Simulation summary

Q: What does DFT-HSE06 give for BaPr₂PdO₅ (space group P4/mbm) (remark: 4f levels left out)?
A: The calculated energy gap is 4.12 eV.

Q: What does DFT-r2SCAN give for the Ca₈Mg₈GeO₄(AsO₄)₇F₈ (001) surface (space group C2) (remark: may be polar)?
A: The specific surface energy is 0.88 J/m2.

Q: What does DFT-r2SCAN give for Y2(SeO4)3 (space group Pbcn)?
A: The net magnetic moment μ is 0.00 μ_B/atom.

Q: What does DFT-r2SCAN give for the ErZnAsSe (104) surface (space group P4/nmm)?
A: The workfunction is 4.74 eV.

Q: What does r2SCAN+rVV10 give for the Ba₃CdO (310) surface (space group I4/mcm)?
A: The specific surface energy is 0.55 J/m2.

Q: What does r2SCAN+rVV10, against HSE06's band edges give for interstitial H in cinnabar (HgS) (space group P3₂21)?
A: The donor level below the CBM is 0.23 eV, the acceptor level above the VBM is 1.98 eV and the depth of the defect's deepest level from the nearer band edge is 0.23 eV.

Q: What does DFT-r2SCAN give for the (01-12) surface of Zn8HfTi7F48 (space group R-3)?
A: The specific surface energy is 0.35 J/m2.

Task: estimate the r2SCANh result for Cu₇AuGa₈O₁₆ (space group C2/m).
Answer: net magnetic moment μ 0.00 μ_B/atom